With DFT-r2SCAN, we obtain for TaCo₃ [Fmmm] a magnetic moment per atom of 0.74 μ_B/atom.